Computed values

Calculations on monoclinic OsRu3P2O10 (C2/m, #12) with N12 (remark: doubtful: it includes the strain energy of another functional's geometry) yield a heat of formation of -1.18 eV per atom.
Calculations on monoclinic Ni8Fe3 (C2/m, #12) with HSE06 (remark: doubtful: it includes the strain energy of another functional's geometry) yield a heat of formation of -0.19 eV per atom.
Calculations on cubic TiInCu3Se4 (P-43m, #215) with LDA yield a heat of formation of -0.30 eV per atom.
Calculations on hexagonal InZr4C2S (P-6m2, #187) with r²SCAN+D3(BJ) yield a heat of formation of -1.27 eV per atom.
Calculations on Co3Zn (P4/mmm) with LDA (remark: doubtful: it includes the strain energy of another functional's geometry) yield a heat of formation of 0.04 eV per atom.
With r2SCAN, we obtain for orthorhombic ordered RhAl1.5In1.5 (Pmc2_1, #26) a heat of formation of -0.45 eV per atom.
Calculations on Ti3FeAl3Si2 (P-62m) with LDA yield a heat of formation of -0.57 eV per atom.
Calculations on orthorhombic La8N2P4BiSb (Amm2, #38) with SG4 (remark: doubtful: it includes the strain energy of another functional's geometry) yield a heat of formation of -1.36 eV per atom.
With HSE06, we obtain for Mg8SbAs3N2 (Amm2) (remark: doubtful: it includes the strain energy of another functional's geometry) a heat of formation of -0.61 eV per atom.
With PBEsol, we obtain for monoclinic ordered CuCNSe0.75S0.25 (Cm, #8) a heat of formation of 0.27 eV per atom.
Calculations on Zr2TaGe6 (C222) with r²SCAN+rVV10 yield a heat of formation of -0.46 eV per atom.
Calculations on Ag5In (R32) with SevenNet-l3i5 (machine-learned potential) yield a heat of formation of -0.04 eV per atom.
Calculations on monoclinic ordered K1.5Na0.5AuAs (Pm, #6) with HSE06 yield a heat of formation of -0.54 eV per atom.
Calculations on tetragonal Fe4TaHf5 (P4/mmm, #123) with HSE06 (remark: doubtful: it includes the strain energy of another functional's geometry) yield a heat of formation of 0.12 eV per atom.
With LDA, we obtain for monoclinic Al2MgGeO6 (C2/c, #15) (remark: doubtful: it includes the strain energy of another functional's geometry) a heat of formation of -2.84 eV per atom.
Calculations on rhombohedral InBP2 (R3m, #160) with r2SCAN yield a heat of formation of 0.05 eV per atom.
Calculations on monoclinic Ga3InCu (P2_1/m, #11) with PBEsol yield a heat of formation of -0.03 eV per atom.
With HSE06, we obtain for monoclinic ZnRb2AsH (P2_1/m, #11) a heat of formation of -0.39 eV per atom.
With r2SCAN, we obtain for tetragonal ordered Hf0.5Zr0.5TaSi (I4mm, #107) a heat of formation of -0.73 eV per atom.
With r²SCAN-L, we obtain for monoclinic Ag3CuSb4 (Cm, #8) (remark: doubtful: it includes the strain energy of another functional's geometry) a heat of formation of 0.20 eV per atom.
With MACE-MPA-0 (machine-learned potential), we obtain for orthorhombic CaO3 (Aea2, #41) a heat of formation of -1.61 eV per atom.
Calculations on monoclinic Ni4Pt3Fe2 (C2/m, #12) with HSE06 yield a heat of formation of -0.37 eV per atom.
With SevenNet-0 (machine-learned potential), we obtain for hexagonal Ga2MnMg6 (P-62m, #189) (remark: not the ground state) a heat of formation of -0.01 eV per atom.
Calculations on tetragonal Pd4P (I4_1/a, #88) with PET-OMAD-S (machine-learned potential) yield a heat of formation of -0.44 eV per atom.